Computed values

According to HSE06+D3, In2BaO4 (space group R-3m, no. 166) (+1.8% shear deformation between [1-100] and [11-20]) has a mean nearest-neighbour (NN) spacing of 2.109 angstrom, a distance from barium to the closest atom in its first coordination shell of 2.630 angstrom and a d_max from Ba to its first coordination shell of 2.630 angstrom.
At the r2SCAN level, Pd5S5O3 (space group Cm, no. 8) (at the lattice parameters of Ni5S5O3) shows a mean nearest-neighbour (NN) spacing of 2.083 angstrom and an average first-shell bond length around the Pd site of 2.156 angstrom.